Computed values

F6SbTl (space group R-3) | DFT-HSE06 | calculated VBM–CBM gap: 5.98 eV
Mo2S2SeTe (space group P3m1), -2% biaxial strain in the (0001) plane | HSE03 | calculated E_g (direct): 1.655 eV